First-principles data

crystal & space group & system & measured & theory & remark & result \\
\hline
PbCdSn2S4 & C2/m & -0.75% biaxial strain in the (100) plane & - & DFT (PBEsol) & doubtful: the gap is so narrow that the bands may be inverted & hole effective mass m$_h$* harmonically averaged over directions 0.231 m_e \\
La$_2$YAlO$_6$ & R$\bar{3}$, No. 148 & - & - & DFT (PBE) & - & hole effective mass m$_h$* harmonically averaged over directions 1.458 m_e \\
SrFCl & P4/nmm, No. 129 & lattice fixed to that of BaFCl & - & optB88-vdW & doubtful & hole effective mass m$_h$* harmonically averaged over directions 2.504 m_e \\
Sr2ScNbO6 & P4/mmm & - & - & DFT (PBE) & doubtful & hole effective mass m$_h$* harmonically averaged over directions 1.579 m_e \\
ordered W$_{0.5}$Mo$_{0.5}$S$_{1.75}$Se$_{0.25}$ & Cm, No. 8 & - & - & GFN1-xTB (tight binding) & - & hole effective mass m$_h$* harmonically averaged over directions 0.991 m_e \\
γ-Si$_3$N$_4$ & Fd$\bar{3}$m, No. 227 & - & - & DFT (PBE) & doubtful & hole effective mass m$_h$* harmonically averaged over directions 0.771 m_e \\
La$_2$ZnSnO$_6$ & P4/mmm, No. 123 & - & - & DFT (PBE) & - & hole effective mass m$_h$* harmonically averaged over directions 0.729 m_e \\
Li$_4$GeCO$_6$ & C2, No. 5 & at p = 4 GPa & - & r2SCAN meta-GGA & - & hole effective mass m$_h$* harmonically averaged over directions 1.942 m_e \\
HfSi$_3$C$_4$ & P3m1, No. 156 & - & - & DFT (PBEsol) & doubtful & hole effective mass m$_h$* harmonically averaged over directions 0.623 m_e \\
Y3ScO6 & P3m1 & on the lattice of La3ScO6 & - & r2SCAN meta-GGA & doubtful & hole effective mass m$_h$* harmonically averaged over directions 1.339 m_e \\
ordered Sc$_{0.25}$Al$_{0.75}$N & Cm, No. 8 & - & - & DFT (PBEsol) & - & hole effective mass m$_h$* harmonically averaged over directions 2.891 m_e \\
ScCu$_2$InO$_4$ & C2/m, No. 12 & under uniaxial strain of +1.5% in the [001] direction & - & r2SCAN meta-GGA & doubtful & hole effective mass m$_h$* harmonically averaged over directions 3.756 m_e \\
SnSi$_5$C$_6$ & P3m1, No. 156 & - & - & r2SCAN meta-GGA & - & hole effective mass m$_h$* harmonically averaged over directions 0.593 m_e \\
PbSnSSe & Amm2, No. 38 & under uniaxial strain of -1% in the [100] direction & - & rev-vdW-DF2 & - & hole effective mass m$_h$* harmonically averaged over directions 0.141 m_e; energy relative to the unstrained structure 0.465 meV/atom; uniaxial normal stress (compression negative) -0.541 GPa \\
ordered Cs$_{0.5}$Na$_{0.5}$I & P$\bar{3}$m1, No. 164 & - & - & DFT (PBEsol) & - & hole effective mass m$_h$* harmonically averaged over directions 0.852 m_e \\
Al5BN6 & R3 & +0.5% biaxial strain in the (0001) plane & - & DFT (PBEsol) & - & hole effective mass m$_h$* harmonically averaged over directions 0.677 m_e; energy relative to the unstrained structure 0.681 meV/atom; mean in-plane stress (negative in compression) 2.395 GPa \\
TiSn3O8 & I-42m & - & - & PW91 & - & hole effective mass m$_h$* harmonically averaged over directions 2.109 m_e \\
Ti$_4$Pt$_3$NiGe$_4$ & R3m, No. 160 & - & - & DFT (PBEsol) & - & hole effective mass m$_h$* harmonically averaged over directions 0.799 m_e \\
ordered Mg$_{0.25}$Cd$_{0.125}$Zn$_{0.625}$Se & R3m, No. 160 & (0001) biaxial strain, ε = -3% & - & DFT (PBEsol) & - & hole effective mass m$_h$* harmonically averaged over directions 0.419 m_e; energy relative to the unstrained structure 14.09 meV/atom; mean in-plane stress (negative in compression) -3.149 GPa \\
SrCaTi2O6 & P4/mmm & - & - & DFT (PBEsol) & doubtful & hole effective mass m$_h$* harmonically averaged over directions 1.138 m_e \\
AlBN2 & P3m1 & - & - & DFT (PBEsol) & - & hole effective mass m$_h$* harmonically averaged over directions 0.834 m_e \\
ordered CdS$_{0.5}$Se$_{0.5}$ & P$\bar{4}$m2, No. 115 & - & - & DFT (PBEsol) & - & hole effective mass m$_h$* harmonically averaged over directions 0.205 m_e \\
cubic PbTiO$_3$ & - & - & C11 = 234 GPa (cubic paraelectric, 783 K); PbTiO3 (P4mm): Young's modulus = 81 GPa (298 K) & DFT (PBEsol) & - & hole effective mass m$_h$* harmonically averaged over directions 0.414 m_e; VRH shear modulus G 98.88 GPa; VRH-averaged elastic modulus E 252.8 GPa; elastic constant C$_{11}$ 318.2 GPa; elastic constant C$_{12}$ 125.9 GPa \\
TiSi$_5$C$_6$ & R3, No. 146 & - & - & rev-vdW-DF2 & - & hole effective mass m$_h$* harmonically averaged over directions 1.573 m_e \\